Calculated properties

| Compound | Space group | Case | Method | Remark | Result |
|---|---|---|---|---|---|
| HfNb2Si2 | P4/mbm | (100) face, 3.4 Å thick layer | PBEsol+DMFT | - | maximum long-time d-shell magnetic moment in the paramagnetic phase 0.211 μB; instantaneous d-shell moment (maximum over sites) 1.774 μB; quasiparticle mass renormalisation 1.083 |
| Pd4AuIn | C2/m | (100) face, 8.4 Å thick layer | HSE06 | - | DOS within ~0.2 eV of EF 0.341 states/eV per atom |
| AgCuO2 | P63/mmc | neutral O vacancy, 32-atom cell, from the pure elements | HSE06 | doubtful: it includes the strain energy of another functional's geometry | ΔEf 1.08 eV |
| Ba6Mg6In4GaGe | P-62m | - | PBEsol | - | average volume per atom 31.0 Å³/atom |
| Mg2Cd2S3Te | R3m | - | r²SCAN+rVV10 | - | effective mass of electrons 0.20 m0 |
| Y4GaTeSe2 | P2/m | Sn(Ga) defect, substituted fraction x = 1/4 | r2SCAN | - | DOS within ~0.4 eV of EF 0.341 states/eV per atom |
| TaPd2 | Immm | Na(Ta) defect, substituted fraction x = 1/9 | r2SCAN | - | lattice constant a 2.933 Å; b-axis lattice constant 3.763 Å; cell length c 8.495 Å; ⟨dNN⟩ (dopant site, 12-fold coordination) 2.826 Å; volume change per atom 0.597 % |
| NbSnS2Se2 | P-1 | - | rVV10 | - | computed VBM–CBM gap 0.00 eV |